First-principles data

At the HSE06 level, the C$_{O}$–Ti$_{In}$ center in cubic indium oxide (charge +2, spin 1/2, on the In site with 6 O at a mean 2.19 Å, about C1 symmetry, nucleus: In with 5 O at 2.09 to 2.18 Å, 3.5 Å from the atom with the most spin) (remark: the isotropic part lacks core polarization) shows a ¹¹⁵In HFC tensor principal value closest to zero of 12.3 MHz, an indium-115 hyperfine tensor eigenvalue with the second-largest absolute value of 12.8 MHz and an A(¹¹⁵In) principal value (largest in magnitude) of 21.0 MHz.